β-AlGaO$_{3}$/β-Al$_{1.5}$In$_{0.25}$Ga$_{0.25}$O$_{3}$ interface on a (001) β-Al$_{1.5}$In$_{0.25}$Ga$_{0.25}$O$_{3}$ substrate by a dielectric-dependent hybrid with spin–orbit coupling (remark: this method failed a lab check: barrier for holes) -> valence-band offset (β-AlGaO$_{3}$ minus β-Al$_{1.5}$In$_{0.25}$Ga$_{0.25}$O$_{3}$) 0.122 eV
W (110) in contact with LaOBr (001) by r²SCAN+rVV10 with HSE06 band edges -> electron Schottky barrier 1.32 eV
W$_{3}$In/a-SiO$_{2}$ interface by DFT (r2SCAN) (remark: a learned potential made the glass) -> effective workfunction Φ$_{eff}$ 4.104 eV, work function Φ of the detached electrode 4.280 eV, W$_{sep}$ (unrelaxed) 0.264 J/m²
Co$_{2}$Si (100) on a NiSi$_{3}$P$_{4}$ (100) substrate by r²SCAN+rVV10 with HSE06 band edges (remark: this method failed a lab check: a barrier's change between two metals on one substrate) -> electron Schottky barrier 0.35 eV, hole Schottky barrier 0.57 eV
MgO (100) with a Ti$_{2}$AlC (0001) overlayer by r²SCAN+rVV10 (remark: this method failed a lab check: work of separation) -> ideal work of separation (W$_{sep}$) 0.80 J/m²
Pt2Ga3 on 6H-SiC(0001) by r²SCAN with HSE06 band edges (remark: this method failed its lab check) -> electron Schottky barrier 1.43 eV, hole Schottky barrier 1.48 eV
HfO$_{2}$ (010) (Pbca)/c-BN (100) by r²SCAN+rVV10 with HSE06 band edges -> valence-band offset (HfO$_{2}$ minus BN) -1.85 eV, conduction-band offset (HfO$_{2}$ minus BN) -1.63 eV
Pn-3m SiC2N4(111) on R-3c AlF3(0001) by r²SCAN+rVV10 with HSE06 band edges -> valence-band offset (SiC$_{2}$N$_{4}$ minus AlF$_{3}$) 5.91 eV, conduction-band offset (SiC$_{2}$N$_{4}$ minus AlF$_{3}$) 0.72 eV
SrSiO$_{3}$ (10$\bar{1}$)/HfGeO$_{4}$ (001) by r²SCAN+rVV10 with HSE06 band edges -> valence-band offset (SrSiO$_{3}$ minus HfGeO$_{4}$) 0.02 eV, conduction-band offset (SrSiO$_{3}$ minus HfGeO$_{4}$) 0.23 eV
Nb$_{2}$Se (001) on an InSe (0001) (P$\bar{6}$m2) substrate by r²SCAN+rVV10 with HSE06 band edges (remark: this method failed a lab check: a barrier's change between two metals on one substrate) -> electron Schottky barrier -0.32 eV, hole Schottky barrier 1.42 eV
Mo$_{5}$Ge$_{3}$ (110) on a Si (111) substrate by r²SCAN+rVV10 with HSE06 band edges (remark: this method failed a lab check: a barrier's change between two metals on one substrate) -> electron Schottky barrier 0.44 eV, hole Schottky barrier 0.68 eV
AlP (100)/ZnGeP$_{2}$ (100), coincidence cell 3 by r²SCAN+rVV10 with HSE06 band edges (remark: not checked against measurements) -> valence-band offset (AlP minus ZnGeP$_{2}$) -0.72 eV, conduction-band offset (AlP minus ZnGeP$_{2}$) -0.32 eV